crystal  space group  theory  compression modulus [GPa]
Pb3 Si3 Sn2  P3m1  MACE-MPA-0 (machine-learned potential)  44